DFT results

SCAN+rVV10 run on AlGa3C2O2 (space group Fmm2) finished: energy of mixing from Al2CO and Ga2CO in the P-4m2 structure = -12.31 meV/atom